Computed values

A 2D sheet of Janus PtSSe (1L) was studied in DFT (LDA) (remark: doubtful), where its ionization energy equals 5.85 eV. Within DFT (LDA), a sheet of WMoSe4 (C2/m) (1 layer) is found to have an ionization energy of 5.56 eV. Within PBE+D3(BJ), a sheet of MoSeTe (Pmma) (2 layers) is found to have an ionization energy of 4.83 eV. Within DFT-PBEsol, the (110) facet of YScN$_2$ (P4/mmm) (7.0 Å thick film) is found to have an ionization energy of 3.18 eV. A 2D sheet of Hf$_3$S$_5$Se was studied in DFT (LDA), where its ionization energy equals 6.31 eV. Within r2SCAN+D3(BJ), the (11-20) surface of B3P2Sb (P3m1) (10.2 Å film) is found to have an ionization energy of 4.84 eV. Within DFT-PBEsol, the (0001) facet of ilmenite lithium metaniobate (14.2 Å thick film) is found to have an ionization energy of 6.74 eV. Within revPBE+D3(BJ), the (100) facet of In$_2$BAlN$_4$ (I$\bar{4}$) (11.4 Å thick film) is found to have an ionization energy of 4.89 eV. Within PBEsol+D3(BJ), the (001) facet of ordered Ge$_{0.5}$Si$_{0.5}$O$_2$ (P2$_1$) (7.1 Å thick film) is found to have an ionization energy of 7.93 eV. The (11-20) surface of InAlSb2 (R3m) (4.5 Å film) was studied in MS2, where its ionization energy equals 5.15 eV. Within rev-vdW-DF2, a sheet of WMoSeTe3 (P21/m) (2 layers) is found to have an ionization energy of 5.16 eV. A 2D sheet of 2H-WSSe (2-layer slab) was studied in DFT (LDA) (remark: doubtful), where its ionization energy equals 4.25 eV. A 2D sheet of Sn$_3$SSe$_5$ (P31m) (1L) was studied in r2SCAN+D3(BJ) (remark: doubtful), where its ionization energy equals 6.46 eV. The (11-20) surface of BAlAsBi (R3m) (3.9 Å film) was studied in DFT (LDA), where its ionization energy equals 5.19 eV. Within DFT-PBEsol, the (111) facet of yttrium hexaboride (Pm$\bar{3}$m) (4.7 Å thick film) is found to have an ionization energy of 4.79 eV. The (10$\bar{1}$0) facet of In$_2$AlP$_3$ (P$\bar{3}$m1) (6.6 Å thick film) was studied in DFT-PBE, where its ionization energy equals 4.18 eV.